Calculated properties

Task: estimate the ωB97X-D3(BJ) result for gaseous Sn(iPr)(NMe2)⁺ (doublet, cation of: (dimethylamido)(isopropyl)tin).
Answer: net atomic charge of tin in the Hirshfeld scheme 0.62 e, q_Hirshfeld(iPr) 0.32 e, partial charge of the N(CH₃)₂ ligand by Hirshfeld partitioning 0.05 e, Hirshfeld spin population on the Sn atom 0.38, Hirshfeld spin population on the isopropyl ligand 0.61 and Hirshfeld spin population of the NMe2 group 0.01

Q: What does transition-state theory on HSE06-D3(BJ)//r2SCAN+rVV10 give for the reaction O-H* + Ru(cymene)(chd) → O-Ru(cymene)(chd·H)* (Ru(cymene)(chd) = (1,3-cyclohexadiene)(p-cymene)ruthenium) at a full inhibitor layer of bis(dimethylamino)dimethylsilane (bound by SiMe2(NMe2)2 + H* → SiC4H12N* + C2H7N; 2.1 per nm²), less one molecule per cell, on non-crystalline SiO2 with 4.1 surface OH groups per square nanometer (1.45 nm² surface unit cell, gas-phase pressure of 10 Pa) (remark: not checked against measurements; one patch of a glass that a learned potential made; the reference layer relaxed to a lower form; the slab has a lower form; with estimated vibrations)?
A: The Arrhenius Ea of the reaction from the adsorbed state at 250 °C is 0.92 eV, the log10 of the rate constant from the adsorbed state in s⁻¹ at 250 °C is 3.1, the decadic logarithm of the reverse reaction rate constant, k in s⁻¹, at 250 °C is 12.3 and the log10 of the site-normalised forward rate (s⁻¹) at 250 °C, reverse step neglected is -2.8.

Q: What does PBEsol on r2SCAN+rVV10 geometries give for perovskite-type SrTiO3 in which barium replaces 1 of the strontium atoms in 4 formula units ((111) film at -2% biaxial strain, space group Pm, pseudocubic axes a ≤ b ≤ c) (remark: not checked against measurements; for one orientation of the dopants)?
A: The mean Ti Born charge Z* parallel to a is 7.23 e, the avg. Ti Born effective charge (BEC, bb component) is 7.22 e, the avg. Ti Born effective charge (BEC, cc component) is 7.22 e, the mean O Born charge Z* parallel to a is -3.28 e, the avg. O Born effective charge (BEC, bb component) is -3.28 e and the avg. O Born effective charge (BEC, cc component) is -3.28 e.

Task: estimate the r2SCAN+rVV10 result for a free-standing (101) film of 6 cation layers cut from polar orthorhombic (Pca21) Hf0.5Zr0.5O2 (polar axis c, Hf and Zr in alternate planes, with 1 × (F⁻ added on the positive face and O replaced by F on the negative face) per 37 Å² cell) (remark: not checked against measurements).
Answer: avg. cation Bader charge, cation layer no. 1 from positive polar face 2.63 e, avg. cation Bader charge, cation layer no. 2 from positive polar face 2.66 e, avg. cation Bader charge, cation layer no. 3 from positive polar face 2.67 e, avg. cation Bader charge, cation layer no. 4 from positive polar face 2.67 e, avg. cation Bader charge, cation layer no. 5 from positive polar face 2.67 e and avg. cation Bader charge, cation layer no. 6 from positive polar face 2.62 e

Task: estimate the HSE06 on r2SCAN+rVV10 geometries result for the antipolar Pbca phase of ZrO2 with 37.5% Ti substitution on the cation sublattice (unstressed, disorder represented by a single Zr20Ti12O64 quasirandom cell) (remark: not checked against measurements).
Answer: computed band gap Eg (counting any defect levels) 4.10 eV

Q: What does r2SCAN ΔSCF on HSE06 geometries give for a Si atom (bonded to 4 O at 1.60 to 1.65 Å; 3.4 Å from the defect's centre; 2.3 Å into the amorphous SiO2 from the interface) at interstitial H (charge +1; 2.1 Å into the amorphous SiO2 from the interface) in a stack of amorphous HfO2 on amorphous SiO2 (remark: atoms' shifts narrowly missed their lab check; one small model of the interface; the frozen core made Si's shifts 12% too large in test molecules; not converged with the cell's size)?
A: The Si 2p BE shift (reference: mean peak position inside the amorphous SiO2, defect absent) is 0.22 eV.

Q: What does r2SCAN-D4//ωB97X-D3(BJ) give for the reaction TiHCl3(g) + e⁻ → TiCl3⁺(g) + H(g) + 2e⁻ (remark: not checked against measurements)?
A: The minimum energy thermochemically required for the reaction at 0 K is 10.93 eV.

Q: What does PBEsol on r2SCAN geometries give for an interstitial Ru impurity in carbon-doped silicon oxide (SiCOH) with 2 CH3 per 3 Si (q = 0, mean over supercells) (remark: not checked against measurements; the glass is a bond-switching model; a saddle is unconfirmed; a lower path may be missing)?
A: The effective migration barrier over 10 Å, measured from the lowest site is 3.25 eV.